Computed values

Stillinger-Weber (force field) run on greenockite (CdS), shear strain of +2.25% between the [0001] and [1-100] directions finished: energy relative to the unstrained structure = 1.531 meV per atom, τ = 0.884 GPa
MS0 run on Ca2SiO4 (Fddd) finished: CBM effective mass = 0.47 mₑ
SevenNet-0 (machine-learned potential) run on Al3InN3Sb (Pm) (remark: doubtful: it relaxed to a cell whose proportions differ from the given one's by over 8%; without LO-TO splitting) finished: maximum zone-center phonon frequency (no LO-TO splitting) = 705 1/cm
PET-OMAD-S (machine-learned potential) run on Cu2ZnPbS4 (I-42m) finished: lowest ω_opt(Γ) (< 0 if imaginary) = 69.94 1/cm, isotropic average of the lattice thermal conductivity tensor at 300 K = 6.797 W m⁻¹ K⁻¹, lattice thermal conductivity perpendicular to the c axis at 300 K = 7.476 W m⁻¹ K⁻¹, κL,c(300 K) = 5.438 W m⁻¹ K⁻¹, mean phonon thermal conductivity κph at 300 K, excluding phonon-isotope scattering = 6.859 W m⁻¹ K⁻¹